Computed values

Formula, Symmetry, System, Method, Theoretical band gap [eV]
ScAuAgGa, F-43m, "(110) surface, 9.2 Å film", HSE06 hybrid DFT, 0.00
La2PtAs2, P63/mmc, -, HSE06 hybrid DFT, 0.00
CaLaS2, -, "(110) thin film, ~12 Å thick ({100} of the parent cubic lattice), outermost Ca replaced by Mg", WC, 0.00
trigonal ordered Hg2NI0.25Cl0.75, P-3m1, -, DFT (PBEsol), 0.96